crystal; case; method; remark; quadrupole coupling C_Q of ²H [MHz]; field-gradient asymmetry η
InGaZnO4 (amorphous, quench rate = 3 K/ps); "H atom (neighbours Ga at 1.58 Å (which has 4 O), Zn at 2.01 Å (4 O); nearest O at 2.41 and 2.49 Å) at interstitial H (charge -1; as H on metal; nearest metals Ga at 1.6 Å, Zn at 2.0 Å, Zn at 2.4 Å, Ga at 3.1 Å and Zn at 3.1 Å)"; LAK on r2SCAN geometries; "such values missed their lab check, which had only other elements; a learned potential made the glass; usually not the lowest form at this charge"; 0.081; 0.12